DFT results

| compound | case | functional | remark | charge state at the electrode Fermi level [e] | Bader electrons gained by the electrode from the defect | shortest Hf-Hf distance across the vacancy [Å] |
|---|---|---|---|---|---|---|
| V_O in TiN(001)/a-HfO2/TiN(001) with 5.2 additional O/nm² | 7.8 Å from the electrode's outer plane at interface 1, in the amorphous HfO2, at a site bonded to 4 Hf, 8.6×10¹³ per cm² | r2SCAN | one site in one model; the defect moves or rebonds away from this site; includes another atom's leaving its site | 2 | 0.63 | 3.38 |